DFT results

Task: estimate the AM05 result for antiperovskite Co4N (+0.75% biaxial strain in the (001) plane).
Answer: net magnetization 1.23 Bohr magnetons per atom

Task: estimate the LDA result for CrAu3 (Pm-3m).
Answer: net magnetization 1.10 Bohr magnetons per atom

Task: estimate the LDA result for Co3Ni5 (P4/mmm).
Answer: net magnetization 0.99 Bohr magnetons per atom

Q: What does MS-PBEl give for CoAg4Cu5 (P3m1)?
A: The net magnetization is 0.18 Bohr magnetons per atom.

Q: What does r2SCAN give for RbVSiO4 (Pna2_1)?
A: The net magnetization is 0.29 Bohr magnetons per atom.

Task: estimate the r2SCAN result for zircon-type GdVO4 (+1.5% uniaxial strain along [110], other dimensions held).
Answer: net magnetization 1.17 Bohr magnetons per atom

Task: estimate the LAK result for TaFe6Ga (P4/mmm).
Answer: net magnetization 1.61 Bohr magnetons per atom

Task: estimate the r2SCAN result for Sc2Ru3Co (R-3m).
Answer: net magnetization 0.15 Bohr magnetons per atom

Task: estimate the PBEsol result for ordered EuMg0.25Zn0.75Ge (Imm2).
Answer: net magnetization 2.32 Bohr magnetons per atom

Task: estimate the r2SCAN result for Rh6CuNiAl4 (I4/mmm).
Answer: net magnetization 0.15 Bohr magnetons per atom

Measurements on unstrained MnCo2Ge (Fm-3m) find a saturation moment per atom of 1.27 μB (magnetisation measurement).
Q: What does LDA give for Heusler MnCo2Ge (+1.5% biaxial strain in the (001) plane)?
A: The net magnetization is 1.25 Bohr magnetons per atom.

Q: What does r2SCAN give for MoMn3Te4 (P-43m) (remark: doubtful)?
A: The net magnetization is 1.38 Bohr magnetons per atom.